Simulation summary

We ran MACE-MPA-0 (machine-learned potential) on Ti substituting for V (site 2 of 3) in V7Ir (space group I4/mmm) (1 in 28) and found that its energy of substitution is 0.3 eV.
We ran r2SCAN on the (100) surface of TiNiGe2 (space group P4/nmm) (7.4 Å film) (remark: doubtful: it includes the strain energy of another functional's geometry) and found that its γ_surf is 1.7 J m-2.
When a neutral As interstitial in GaAlAs2 (space group Pm) (48-atom cell) is calculated with r2SCAN, the total magnetic moment per cell is 1 Bohr magnetons and the highest spin magnetic moment among all atomic sites is 0.181 Bohr magnetons.
We ran r2SCAN on a neutral Au vacancy (site 2 of 3) in AuSn3 (space group C2) (32-atom cell, Sn-rich) (remark: doubtful: it includes the strain energy of another functional's geometry) and found that its E_form is 0.8 eV.
When the (110) surface of Lu2Zr2O7 (space group C2/m) (10.9 Å film) is calculated with r2SCAN+rVV10, the electron affinity χ is 2.9 eV.
We ran vdW-DF-cx on Al_Co (16-fold site) in FeCo2 (space group No. 160) (1 of 16 replaced) and found that its density of states within about 0.4 eV of the Fermi energy is 1.146 states/eV per atom, its spin polarization near the Fermi level is -43.25 %, its total magnetic moment per cell is 40.52 Bohr magnetons and its highest spin magnetic moment among all atomic sites is 2.690 Bohr magnetons.
When ordered Rb0.2Na0.8I (space group No. 12) is calculated with HSE06, the theoretical largest energy gap near the Fermi level is 4.589 eV and the theoretical E_gap (HOMO-LUMO) is 4.589 eV.
When a (001) slab of Pt2Cu (space group No. 139) (film 5.6 angstroms in thickness) is calculated with HSE06, the theoretical E_gap is 0.0 eV.